Simulation summary

Within r2SCAN meta-GGA, a Si DB with three C nearest neighbours near the interface of SiO2/4H-SiC, polar faces (0.8 Å into the 4H-SiC from interface 1, the Si face, (0001), of 4H-SiC against SiO2, total charge 0, reaction: Si-H + NH3 → Si-NH2 + H2) (remark: one path at one site in one model; the bonds that change differ from those named; not checked against measurements) is found to have an energy of the initial state relative to the neutral passivated site alone and NH3 in the gas of 0.26 eV and an energy of the final state relative to the neutral passivated site alone and NH3 in the gas of 0.39 eV.